When the complex formed by a substitutional titanium impurity at the silicon site and a substitutional phosphorus impurity at the silicon site in β-Si3N4 (charge 0, C1 symmetry, atom: the defect's P, with 4 N as neighbours) is calculated with r2SCAN meta-GGA, the largest wavenumber from the one-atom partial Hessian (rest of the lattice frozen) is 707 1/cm, the ν̃_E (intermediate-stiffness axis, all other atoms fixed) is 629 1/cm and the Einstein-oscillator wavenumber ν̃_E for one atom vibrating along its axis of smallest force constant in an otherwise rigid lattice is 588 1/cm.
When the complex formed by fluorine at an interstitial site and fluorine at an interstitial site in diamond cubic Si [Fd-3m, no. 227] (charge 0, C2h symmetry, atom: the other of the defect's two F, with 2 Si as neighbours) is calculated with r2SCAN meta-GGA (remark: further local modes may be missing), the largest wavenumber from the one-atom partial Hessian (rest of the lattice frozen) is 470 1/cm, the ν̃_E (intermediate-stiffness axis, all other atoms fixed) is 375 1/cm and the Einstein-oscillator wavenumber ν̃_E for one atom vibrating along its axis of smallest force constant in an otherwise rigid lattice is 147 1/cm.
When the complex formed by hydrogen at an interstitial site and a missing silicon atom in α-quartz SiO2 (charge -3, C1 symmetry, atom: the defect's H, with 1 O as neighbours) is calculated with r2SCAN meta-GGA (remark: may depend on the cell's size and k-points), the largest wavenumber from the one-atom partial Hessian (rest of the lattice frozen) is 2152 1/cm, the ν̃_E (intermediate-stiffness axis, all other atoms fixed) is 1208 1/cm and the Einstein-oscillator wavenumber ν̃_E for one atom vibrating along its axis of smallest force constant in an otherwise rigid lattice is 1013 1/cm.
We ran r2SCAN meta-GGA on Si on Hf's site next to Y on Hf's site in monoclinic HfO2 [P21/c] (charge -1, C1 symmetry, atom: the defect's Si, with 4 O as neighbours) (remark: the structure may be metastable in r2SCAN) and found that its largest wavenumber from the one-atom partial Hessian (rest of the lattice frozen) is 674 1/cm, its ν̃_E (intermediate-stiffness axis, all other atoms fixed) is 627 1/cm and its Einstein-oscillator wavenumber ν̃_E for one atom vibrating along its axis of smallest force constant in an otherwise rigid lattice is 513 1/cm.
When the complex formed by a substitutional titanium impurity at the silicon site and antisite silicon on the carbon sublattice in 4H-SiC (4H polytype, charge -1, Cs but nearly C3v symmetry, atom: the defect's Si, with 3 Si and 1 Ti as neighbours) is calculated with r2SCAN meta-GGA, the largest wavenumber from the one-atom partial Hessian (rest of the lattice frozen) is 476 1/cm, the ν̃_E (intermediate-stiffness axis, all other atoms fixed) is 473 1/cm and the Einstein-oscillator wavenumber ν̃_E for one atom vibrating along its axis of smallest force constant in an otherwise rigid lattice is 473 1/cm.
When the complex formed by a substitutional carbon impurity at the aluminum site and a substitutional carbon impurity at the aluminum site in alpha-Al2O3 (charge +2, Ci symmetry, atom: the other of the defect's two C, with 3 O as neighbours) is calculated with r2SCAN meta-GGA, the largest wavenumber from the one-atom partial Hessian (rest of the lattice frozen) is 1297 1/cm, the ν̃_E (intermediate-stiffness axis, all other atoms fixed) is 1172 1/cm and the Einstein-oscillator wavenumber ν̃_E for one atom vibrating along its axis of smallest force constant in an otherwise rigid lattice is 734 1/cm.